Computed values

β-silicon nitride [P6_3/m, hexagonal], nearest-neighbor C_N–O_i pair, charge +1, Cs symmetry, local vibrational mode: the highest of 2, mainly a stretch of O-C by r2SCAN -> KE(defect C)/KE(mode) 0.50, KE(defect O)/KE(mode) 0.49, inclination to the c axis of the motion of the carbon atom in the defect 89 deg
magnesium oxide, point defect F_O by r2SCAN with HSE06 band edges (remark: a further charge may be stable; this method missed its lab check) -> most positive stable charge state 1 e, lowest stable charge state 0.00 e
the gas-phase abstraction CuCl + SiH3 → Cu + SiH3Cl by ωB97X-D3(BJ) -> length of the reacting Cu–Cl bond in the first reactant 2.08 Å, Cu–Cl Mayer bond order in the first reactant (reacting bond) 0.94, Hirshfeld stockholder charge of the first reactant's copper atom 0.42 e
Co + Sb system (two neutral atoms in free space), different orbitals for different spins, lowest state found by scalar-relativistic r2SCAN -> spin-squared expectation value ⟨S²⟩ at 0.3 Å 0.00, spin-squared expectation value ⟨S²⟩ at 0.35 Å 2.03, spin-squared expectation value ⟨S²⟩ at 0.4 Å 0.00, spin-squared expectation value ⟨S²⟩ at 0.45 Å 2.01, spin-squared expectation value ⟨S²⟩ at 0.5 Å 2.01, spin-squared expectation value ⟨S²⟩ at 0.6 Å 2.01
clean W(110), tetrakis(dimethylamido)hafnium adsorbed on a full inhibitor layer of aniline (bound by aniline → C6H6N* + ½ H2; 2.0 per nm²), less one molecule per cell,, lateral cell area 1.48 nm², under 10 Pa of gas by transition-state theory on optB88-vdW//r2SCAN+rVV10 (remark: not checked against measurements; with estimated vibrations) -> common logarithm of the fraction of sites occupied by the intact molecule at equilibrium at 250 °C, disregarding reactions 0.0
gaseous Y(MeCp)3, name: tris(methylcyclopentadienyl)yttrium by ωB97X-D3(BJ) -> Y partial atomic charge (Hirshfeld) 0.54 e, Hirshfeld charge on each methylcyclopentadienyl ligand -0.18 e
InGaZnO4 in the amorphous phase, O atom (bonded to 2 Ga and 1 Zn; 3.58 Å from the defect) at interstitial H (charge -1; as H on metal; nearest metals In at 1.7 Å, Ga at 1.9 Å, Ga at 2.9 Å, In at 3.4 Å and In at 3.5 Å) by HSE06 on r2SCAN geometries (remark: such values missed their lab check; a learned potential made the glass; usually not the lowest form at this charge) -> ¹⁷O quadrupole coupling constant (C_Q) 5.92 MHz
gas-phase dissociation CuCl(thf)⁻ (in loosely held pieces) → Cu(thf) + Cl⁻, thf: tetrahydrofuran by ωB97M-V//ωB97X-D3(BJ) (remark: not checked against measurements) -> reaction energy for dissociation at 0 K 1.53 eV
SiOCH model surface of methylated a-SiO2 (2.8 Si-CH3/nm², 1.4 OH/nm²), reaction O-H* + SiMe3Cl → O-SiMe3* + HCl (SiMe3Cl = chlorotrimethylsilane), supercell area of 1.45 nm² by HSE06-D3(BJ)//r2SCAN+rVV10 (remark: not checked against measurements; one patch of a glass that a learned potential made; the slab may have a lower form) -> energy of the adsorbed products relative to the separated reactants -0.72 eV, overall energy change of reaction from isolated reactants to isolated products -0.36 eV, desorption energy of the gaseous by-product 0.36 eV
vapor-phase SiCl(OSiH3) splitting into neutral SiCl and SiH3O fragments by PBE0-D3(BJ)//ωB97X-D3(BJ) (remark: not checked against measurements) -> BDE at 0 K 5.26 eV
a-In–Ga–Zn–O with cation ratio In:Ga:Zn = 3:1:1, In atom (bonded to 6 O; 3.44 Å from the defect) at interstitial H (charge -1; as H on metal; nearest metals In at 1.8 Å, Ga at 1.8 Å, In at 3.1 Å, Ga at 3.1 Å and In at 3.4 Å) by r2SCAN (remark: not checked against measurements; a learned potential made the glass; usually not the lowest form at this charge; without the cell's charged background, about 0.2 eV higher per unit of positive charge; with the core hole its sign may differ) -> In 1s binding energy shift in the initial-state approximation, relative to the In mean in the pristine film -0.29 eV, change in the atom's initial-state In 1s binding energy on introducing the defect -0.03 eV
monoclinic zirconia [P2_1/c, monoclinic], point defect Mo_i by HSE06 (remark: a lower state may be missing; less sure for a partly filled d or f shell; the host's gap may be too narrow; this method missed its lab check) -> trap level Et − Ev (+3/+2) 2.84 eV, trap depth Ec − Et (+3/+2) 2.43 eV, trap level Et − Ev (+2/+1) 3.43 eV, trap depth Ec − Et (+2/+1) 1.84 eV, trap level Et − Ev (+1/0) 4.25 eV, donor ionization energy (+1/0) 1.02 eV
amorphous In-Zn oxide (In:Zn = 1:1), O atom (neighbours Zn at 1.92 Å (which has 4 O), Zn at 1.95 Å (5 O), Zn at 1.98 Å (4 O), In at 2.09 Å (5 O)), defect-free, quenched sample 3, 1 eV broadening, energy scale calibrated to ZnO's measured peak by r2SCAN with half a core hole (remark: not checked against measurements; a learned potential made the glass) -> O K-edge XAS cross section at the maximum of the sole peak 1.28 Mb
H-covered 4H-SiC(0001) with bilayer steps, apart from the reacting sites, reaction SiCl4(g) → SiCl3* + Cl* (dissociative adsorption) at two neighbouring atoms of a step's edge (bare C and bare C), surface supercell of 2.62 nm² by transition-state theory on HSE06-D3(BJ)//r2SCAN+rVV10 (remark: r2SCAN+rVV10 missed its lab check on barriers; a spin crossing wasn't calculated) -> decadic logarithm of the rate per available site in 1/s, from the gas phase over the barrier, at 1 Torr and 1100 °C -2.6, decadic logarithm of the rate per available site in 1/s, from the gas phase over the barrier, at 1 Torr and 1350 °C -1.9, decadic logarithm of the rate per available site in 1/s, from the gas phase over the barrier, at 1 Torr and 1600 °C -1.4, base-10 logarithm of the rate constant (s⁻¹) at 1100 °C, with the adsorbed state as the initial state 6.0, base-10 logarithm of the rate constant (s⁻¹) at 1350 °C, with the adsorbed state as the initial state 6.8, base-10 logarithm of the rate constant (s⁻¹) at 1600 °C, with the adsorbed state as the initial state 7.4
Mn in place of Ti at the 180° domain wall on (100) in tetragonal PbTiO3, with a and b clamped to SrTiO3, charge 0, defect at (0.5, 0.5, 0.5) of the non-polar parent's cell, one defect per 65 Å² of wall by r2SCAN+rVV10 (remark: not checked against measurements) -> defect–wall interaction energy, with attraction counted as positive 0.103 eV, abs(E_domain 1 − E_domain 2) of the defect 0.001 eV
the bcc Mo(110) / I4/mmm Pt2Si(112) junction, listed from the bottom up, matched at 6:2 surface cells, strained by up to 2.9%, each crystal's close-packed rows turned from the last one's by 16° by r2SCAN (remark: this method missed its lab check; an idealized interface) -> work of adhesion between the lower Mo and the upper Pt2Si 3.64 J/m^2